Computed values

Crystal & Symmetry & Functional & Result \\
\hline
MgHgBr2 & R-3m & r²SCAN+SOC & r2SCAN band gap with spin-orbit coupling 2.38 eV \\
YbN3O9 & P2_1/c & r²SCAN+rVV10 & formation enthalpy -0.98 eV atom⁻¹ \\
Y5In & Cmmm & r²SCAN & Drude plasma energy ħΩ_p 1.87 eV; rms electron group velocity at E_F 1.98 ×10⁵ m/s; figure of merit ρ_0λ 30.2 ×10⁻¹⁶ Ω m²; minimum plasma energy ħω_p 1.65 eV; Drude plasma energy (maximum over directions) 2.08 eV; product of bulk resistivity and mean free path (ρ_0λ) along the optimal axis 24.9 ×10⁻¹⁶ Ω m² \\
TlCdO(AsO4) & C2/c & r²SCAN & hole mass along an axis tilted 6° from [101] 1.5 mₑ; m_h* (∥ b) 1.5 mₑ; hole mass along an axis tilted 6° from [10−1] 4.1 mₑ \\
Pd5MgP2 & Immm & r²SCAN & Bader volume averaged over Mg sites 6.6 Å3; Bader volume averaged over Pd sites 18.6 Å3; Bader volume averaged over P sites 13.4 Å3 \\
Al11Ca3 & Immm & r²SCAN & colour parameter L* 84; CIELAB red-green coordinate a* 0.00; CIE b* -4; CIELAB chroma 4 \\
Al4ZrSc3 & Pmma & r²SCAN & net magnetic moment μ 0.00 Bohr magnetons per atom \\
Sc2PdK3O6 & C2/m & r²SCAN & density of states effective mass for electrons 15 mₑ; effective density of states for electrons at room temperature 1.4e+21 cm^-3; CB1–CB2 separation within the CBM spin channel 0.00 eV; hole eff. mass 24 mₑ; density-of-states mass m_d* for holes 13 mₑ; effective DOS N_v (T = 300 K) 1.2e+21 cm^-3 \\
C14H10ClNO3S & P-1 & r²SCAN+rVV10 & electron effective mass along [1−10] 3.9 mₑ; electron effective mass at 3° from [110] 45 mₑ \\
C12H10Na2O6P2 & C2/c & r²SCAN+rVV10 & B/G 2.46; longitudinal wave speed c_L 4.81 km/s; transverse sound velocity 2.47 km/s; Debye velocity 2.76 km/s; T_Debye 381 K; minimum lattice thermal conductivity κ_min 1.2 W/(m·K) \\
HfFeAl4 & Pmma & r²SCAN & Bader volume averaged over Hf sites 16.6 Å3; Bader volume averaged over Fe sites 30.1 Å3; Bader volume averaged over Al sites 11.8 Å3 \\
SnPdRuMg & F-43m & r²SCAN & interband part of Im ε(ω) at a photon energy of 0.5 eV 45; interband part of Im ε(ω) at a photon energy of 0.75 eV 33; interband part of Im ε(ω) at a photon energy of 1 eV 26; interband part of Im ε(ω) at a photon energy of 1.25 eV 22; interband part of Im ε(ω) at a photon energy of 1.5 eV 16; interband part of Im ε(ω) at a photon energy of 2 eV 13 \\
Ag5MgY4 & P4/mmm & r²SCAN & electronic density of states at the Fermi level N(E_F) 0.59 per eV per atom \\
PaRbCl6 & R-3m & r²SCAN+rVV10 shifted to the HSE06 gap & refractive index in the long-wavelength limit 1.77; ion-clamped dielectric constant 3.15; refractive index n (λ = 589 nm) 1.82; static electronic birefringence 0.018; Δn(589 nm) 0.019; Abbe number V_d 25 \\
ReScBaO6 & P312 & r²SCAN & valence-band hole effective mass within the ab plane 1.5 mₑ; effective hole mass along the crystallographic c axis 1.6 mₑ \\
C28H22CuN8O6 & P-1 & HSE06 & largest absolute integrated magnetization in any Cu atomic sphere 0.71 μ_B \\
SnYSr2O6 & P2_1/c & HSE06 & computed band gap 0.14 eV \\
U3RaK4O12 & R-3m & HSE06 & computed minimum direct band gap 4.04 eV; computed band gap including spin-orbit coupling 3.28 eV; computed direct gap E_g,dir with spin-orbit coupling included 3.28 eV \\
Co2FeMn & P4/mmm & r²SCAN & mean interband ε″ (800–2500 nm) 29 \\
Pt3Pd6CaSr2 & R-3m & r²SCAN & interband part of Im ε(ω) at a photon energy of 3 eV 9.8; interband part of Im ε(ω) at a photon energy of 5 eV 5.1 \\
CeEu3O6 & R-3 & HSE06 & computed band gap 0.00 eV \\
C20H20Cl2N2O4 & P-1 & r²SCAN+rVV10 shifted to the HSE06 gap & index of refraction at 32° to the b-axis for a wavelength of 589 nm 1.68; index of refraction at 589 nm for light polarized 51° from the c-axis 1.81; index of refraction at 589 nm for light polarized 40° from the c-axis 2.14 \\
Pd12MnY3 & P4/mmm & r²SCAN & Bader volume averaged over Y sites 13.1 Å3; Bader volume averaged over Mn sites 11.2 Å3; Bader volume averaged over Pd sites 17.9 Å3 \\
Sr2Mg3AgSn4 & P-4m2 & r²SCAN & colour parameter L* 72; CIELAB red-green coordinate a* 1; CIE b* -12; CIELAB chroma 12 \\